| Compound | Space group | Functional | Remark | Result |
|---|---|---|---|---|
| PdHgF6 | R-3 | PBEsol+U | doubtful | hole mass (harmonic mean over directions) 3.058 m_e |
| Sr2CdSb2 | Cmc21 | PBEsol | without LO-TO splitting | highest zone-center phonon 154 cm-1 |